BiScO3 (Pm-3m), at 5 GPa by SevenNet-0 (machine-learned potential) -> enthalpy relative to the R3c phase 326.7 meV per atom